Simulation summary

DD-PBE0 on HSE06 geometries predicts that O on N's site next to Zr on Al's site in wurtzite AlN in P63mc (charge 0, spin 1, about Cs symmetry, nucleus: Zr with 4 N at 2.10 to 2.69 Å and 1 O at 2.21 Å, part of the defect and with the most spin) (remark: not checked against measurements; the ground state is unsure) has a ⁹¹Zr quadrupole coupling constant CQ of -11.7 MHz.

rev-vdW-DF2 gives Ir(Me-amd)(CO)2 adsorbed on Ir(111) precovered with 5.6 NH per nm² (1.61 nm² cell, Me-amd: N,N'-dimethylacetamidinate) (remark: the layer has a lower arrangement that the search missed; the search may have missed a lower arrangement of the layer) a d(Ir–C) in the adsorbate of 1.86 Å and a d(C–O) in the adsorbate of 1.16 Å.

r2SCAN+rVV10 predicts that Y-substituted polar orthorhombic HfO2 with Y on 6.25% of cation sites and 1.56% of the O sites vacant to compensate it ((001) film, +2% biaxial strain, Hf30Y2O63 SQS cell, homogeneous polarization switching via the tetragonal phase) (remark: the tetragonal structure is no minimum here, so the path may pass by others) has a transition-state volume per cation of 34.63 Å^3 and a calculated band gap Eg (at the transition state) of 4.32 eV.

TASK on r2SCAN geometries predicts that ZnO:Sc (P6₃mc) with [Sc] = 5.9×10²⁰ cm⁻³ (1.39% of Zn sites) (periodic dopants in the neutral charge state, lattice vectors of the r2SCAN-relaxed undoped host, spin-orbit effects omitted) (remark: not checked against measurements) has a change in VBM energy due to doping, with the host atom cores as reference of -0.021 eV, a valence-band-edge spectral weight after doping of 96 %, a Sc share of the VB edge of 0.1 %, a shift of the conduction band minimum on doping, referenced to the host atomic cores of -0.009 eV, a spectral weight retained by the conduction band edge of 99 % and a Sc contribution to the conduction band minimum of 0.4 %.

ωB97M-V//r2SCAN+rVV10 predicts that the reaction Ge-H* + AlMe2(OiPr) → Ge-Me* + AlHMe(OiPr) (ligand's swap with surface hydrogen) on Ge(100)-2×1 with both atoms of every dimer capped by a single H (1.28 nm² simulation cell) (remark: not checked against measurements) has a ΔE‡ (from the adsorbed state) of 1.35 eV, an apparent barrier referenced to separated reactants of 0.67 eV, a ΔE‡_rev (adsorbed products) of 1.15 eV and an overall reaction barrier, maximum energy rise from any state to a subsequent state, including product desorption of 1.35 eV.

r2SCAN+rVV10//rev-vdW-DF2 gives the reaction Ru(chd)(CO)3* → Ru(cyclo[CH2CHCHCHCHCH])(CO)3* + H* on Ru(10-11) (chd: 1,3-cyclohexadiene) (remark: this method puts whole depositions too far uphill; an adsorbate's ring lies on the surface, and has nearly left its metal) a reaction energy at infinite separation of the adsorbed species of -0.91 eV.

DFT-PBEsol gives silicon atoms randomly occupying zirconium lattice sites in ZrN in No. 225 (c = 5.8/100 per lattice site, or 12% relative to Zr sites only) an atomic RMSD from ideal lattice sites of 0.19 Å and a largest principal strain against the perfect crystal at equal volume, in any cell, uncertain by up to 2 points of 0.3 %.

hybrid DFT (HSE06) predicts that Ag on Si's site in zinc-blende SiGe in F-43m (an ordered alloy, charge -1, spin 1, about C3v symmetry, nucleus: Ge with 3 Si at 2.36 to 2.39 Å and 1 Ag at 2.50 Å, 2.5 Å from the atom with the most spin, mean of 3 alike) (remark: the ground state is unsure) has a spin-up minus spin-down electron count in the atom's Voronoi cell of 0.269 electrons, an integrated s spin density inside the atomic PAW sphere of 0.021 electrons, an atomic p spin population ρp (PAW sphere) of 0.139 electrons and a d contribution to the site's PAW-sphere spin magnetisation of 0.002 electrons.